When CuC4N2H4Cl2 in C2/m is calculated with r2SCAN+rVV10, the EFG tensor eigenvalue Vzz for Cu is -11.0 ×10²¹ V/m², the asymmetry parameter η of the Cu EFG tensor is 0.15, the magnitude of CQ(Cu) is 58.6 MHz, the frequency of the uppermost Cu NQR line is 29.4 MHz, the EFG tensor eigenvalue Vzz for C is 3.22 ×10²¹ V/m² and the asymmetry parameter η of the C EFG tensor is 0.95.

We ran r2SCAN+U on monoclinic Mn4O7F in Pc, #7 and found that its EFG tensor eigenvalue Vzz for F is -10.3 ×10²¹ V/m² and its asymmetry parameter η of the F EFG tensor is 0.98.